First-principles data

crystal  space group  theory  remark  hole effective mass (harmonic mean over directions) [m_0]
triclinic H2TeO3  P1  GGA-PBEsol  -  2.470
rhombohedral SnPb6SeTe6  R3m  GGA-PBE  doubtful  0.156